zinc-blende cuprous chloride (space group F-43m), (100) face by r²SCAN -> surface energy γ 0.11 J/m^2
beryllium silicon nitride (BeSiN2) (space group R32), (13-41) face by r²SCAN (remark: may be polar) -> surface energy γ 1.83 J/m^2
Se5SiV2 (space group P-1) by r2SCAN+rVV10 -> largest site-resolved magnetic moment 1.91 μB, μ0M 0.27 T, Fermi-level spin polarization magnitude 100 %, energetic preference for ferromagnetism over the lowest-lying alternative ordering 14 meV per magnetic atom
Cu2ZnCr8TiS16 (space group P-4m2) by r²SCAN -> largest site-resolved magnetic moment 2.77 μB, μ0M 0.56 T, energetic preference for ferromagnetism over the lowest-lying alternative ordering 2 meV per magnetic atom
MgTa (space group P4/nmm) by r²SCAN -> calculated density 8.37 g cm⁻³, signed distance to the hull of all other phases (positive above) 41 meV per atom, cohesive energy of the solid 4.80 eV/atom, density of states at the Fermi level 0.78 per eV per atom
Er2TiS5 (space group Pnma) by r2SCAN+rVV10 -> V/N 18.7 Å³ per atom
Sn2NbSiS6 (space group P-1) by r2SCAN+rVV10 -> calculated density 3.95 g cm⁻³, signed distance to the hull of all other phases (positive above) 54 meV per atom, cohesive energy of the solid 4.46 eV/atom, density of states at the Fermi level 0.26 per eV per atom
Zr2SnO6 (space group P321) by r2SCAN+rVV10 -> net magnetic moment μ 0.00 μB per atom
1T-vanadium(IV) selenide by r2SCAN with spin-orbit coupling in second variation -> orbital contribution μL to the moment of the most magnetic atom in r²SCAN -0.022 μB
half-Heusler AsLiMn by HSE -> calculated Eg^dir 1.68 eV
MgCoSiO4 (space group Pnma) by r2SCAN+U -> formation energy per atom -2.61 eV/atom
Cd2FeMgO8Sn2 (space group C2) by r2SCAN+U -> largest site-resolved magnetic moment 3.47 μB, μ0M 0.00 T, energetic preference for ferromagnetism over the lowest-lying alternative ordering -2 meV per magnetic atom
HfLa3O12SrY3 (space group P1) by r²SCAN -> V/N 14.9 Å³ per atom
K2Mg2O6Te (space group C2/m) by r²SCAN -> calculated Eg 3.86 eV
NbNi2Sn (space group Fm-3m) by r²SCAN -> formation energy per atom -0.20 eV/atom
(NO2)2Zr4(NO3)(PO4)2(OH)F10 (space group P1) by r²SCAN -> shear modulus 10 GPa, Young's modulus (Y) 26 GPa